Simulation summary

We ran DFT (r2SCAN) on the Cl-Cl pair (Cl on Cu's site) in cubic Cu (Fm-3m, cubic) (108-site supercell, pair separation 3.19 Å, lattice-site separation 3.57 Å, 4 common host neighbors) (remark: this method missed its lab check on indium's pairs in Cu and Ag; the interaction reaches far, so further shells and periodic images may matter) and found that its binding energy (positive if they attract) is 0.355 eV.